Computed values

At the HSE06 level, the H interstitial at the SiO₂/Si₀.₇₅Ge₀.₂₅(110) interface (Si₀.₇₅Ge₀.₂₅ strained to Si) (2.2 Å into the Si₀.₇₅Ge₀.₂₅ from interface 1, 2 Si neighbours at charge +1, 1 Si at charge -1) (remark: one site in one model; this method missed its lab check) shows a (0/-1) charge transition level above the VBM of amorphous SiO₂ of 4.48 eV and an EC − Et (0/-1, a-SiO₂) of 2.99 eV.